Computed values

r²SCAN predicts that an O atom (bonded to 2 In and 2 Zn; to 2 In and 1 Zn without the defect; 3.52 Å from the defect) at an O vacancy (charge +2; the missing O was bonded to 3 In and 1 Zn; nearest metals In at 2.4 Å, In at 2.6 Å, Zn at 2.8 Å, In at 3.2 Å and Zn at 3.3 Å) in low-density a-InGaZnO4 model with ρ = 5.24 g·cm⁻³ (remark: not checked against measurements; a learned potential made the glass; includes a lasting rearrangement of the glass; without the cell's charged background, about 0.2 eV higher per unit of positive charge; with the core hole its sign may differ) has an initial-state O 1s binding-energy shift (relative to its element's mean in the defect-free film) of -0.40 eV and an initial-state O 1s binding-energy shift (relative to the same atom without the defect) of -0.17 eV.